Computed values

- InSn2Bi (space group P4/mmm): r²SCAN+rVV10 N_5s(E_F) of In in states/(eV·In atom) 0.14, N_5p(E_F) of In in states/(eV·In atom) 0.32, N_5s(E_F) of Sn in states/(eV·Sn atom) 0.077, N_5p(E_F) of Sn in states/(eV·Sn atom) 0.46, N_6s(E_F) of Bi in states/(eV·Bi atom) 0.031, N_6p(E_F) of Bi in states/(eV·Bi atom) 0.52
- FeNiAs4 (space group P2/m): DFT-r2SCAN N_3d(E_F) of Fe in states/(eV·Fe atom) 0.28, N_3d(E_F) of Ni in states/(eV·Ni atom) 0.18, N_4s(E_F) of As in states/(eV·As atom) 0.017, N_4p(E_F) of As in states/(eV·As atom) 0.13
- ScNiZnAl (space group F-43m): DFT-r2SCAN N_3d(E_F) of Sc in states/(eV·Sc atom) 0.69, N_3d(E_F) of Ni in states/(eV·Ni atom) 0.52, N_3d(E_F) of Zn in states/(eV·Zn atom) 0.018, N_3p(E_F) of Al in states/(eV·Al atom) 0.32
- LaYPdCu (space group F-43m): DFT-r2SCAN N_5d(E_F) of La in states/(eV·La atom) 0.83, N_4f(E_F) of La in states/(eV·La atom) 0.12, N_4d(E_F) of Y in states/(eV·Y atom) 0.94, N_4d(E_F) of Pd in states/(eV·Pd atom) 0.21, N_3d(E_F) of Cu in states/(eV·Cu atom) 0.11
- RbCuMnS3 (space group P21/m): DFT-r2SCAN N_3d(E_F) of Cu in states/(eV·Cu atom) 0.20, N_3d(E_F) of Mn in states/(eV·Mn atom) 0.47, N_3p(E_F) of S in states/(eV·S atom) 0.35
- Co3Ni2Rh2 (space group C2/m): DFT-r2SCAN N_3d(E_F) of Co in states/(eV·Co atom) 0.96, N_3d(E_F) of Ni in states/(eV·Ni atom) 0.85, N_4d(E_F) of Rh in states/(eV·Rh atom) 0.86
- CaInSb (space group Cmcm): r²SCAN+rVV10 N_3d(E_F) of Ca in states/(eV·Ca atom) 0.069, N_5s(E_F) of In in states/(eV·In atom) 0.033, N_5p(E_F) of In in states/(eV·In atom) 0.041, N_5s(E_F) of Sb in states/(eV·Sb atom) 0.001, N_5p(E_F) of Sb in states/(eV·Sb atom) 0.028
- Y3Ru2Ga3 (space group Cmcm): DFT-r2SCAN N_4d(E_F) of Y in states/(eV·Y atom) 0.56, N_4d(E_F) of Ru in states/(eV·Ru atom) 0.58, N_4s(E_F) of Ga in states/(eV·Ga atom) 0.023, N_4p(E_F) of Ga in states/(eV·Ga atom) 0.38